First-principles data

- amorphous InGaZnO4 of low density (5.24 g/cm³), Zn atom (bonded to 4 O; 3.18 Å from the defect) at interstitial H (charge -1; as a hydroxyl; nearest metals Zn at 2.5 Å, In at 2.7 Å, Zn at 2.7 Å, Ga at 3.0 Å and Zn at 3.2 Å): HSE06 on r2SCAN geometries (remark: such values missed their lab check; a learned potential made the glass; metals trap two of the electrons, and in HSE06 such forms are almost never as stable as charge +1; includes a lasting rearrangement of the glass) quadrupole coupling C_Q of ⁶⁷Zn 18.5 MHz